{"formula": "IrLa6Pt3", "sg": "P2_1/c, monoclinic", "case": "193Ir nuclear gamma resonance (NGR) spectrum", "xc": "DFT-r2SCAN", "Ir isomer shift δ (vs. Ir metal) [mm/s]": 3.86}
{"formula": "Ge3Ru2Sr", "sg": "Cmcm, orthorhombic", "case": "99Ru nuclear gamma resonance (NGR) spectrum", "xc": "DFT-r2SCAN", "Ru isomer shift δ (vs. Ru metal) [mm/s]": -0.52, "Mössbauer quadrupole coupling of ruthenium [mm/s]": -0.39, "V_zz at the Ru nucleus [×10²¹ V/m²]": -5.00, "η of the EFG at Ru": 0.75}
{"formula": "Ag5BaLa4", "sg": "P4/mmm, tetragonal", "xc": "DFT-r2SCAN", "remark": "metallic, and in good metals electrons carry most of the heat", "bulk modulus divided by modulus of rigidity": 2.83, "longitudinal sound velocity v_L [km s⁻¹]": 3.14, "shear-wave speed c_s [km s⁻¹]": 1.54, "average elastic wave velocity v_m [km s⁻¹]": 1.73, "Debye temperature θ_D [K]": 168, "minimum lattice thermal conductivity [W/m·K]": 0.37}
{"formula": "Cd2Na3O6Zr", "sg": "C2/m, monoclinic", "xc": "DFT-HSE06", "maximum absolute site-projected moment within O spheres [Bohr magnetons]": 0.19}